First-principles data

| Compound | Space group | Functional | Bulk elastic modulus [GPa] |
|---|---|---|---|
| NiCoNb | Cmcm | DFT-r2SCAN | 234 |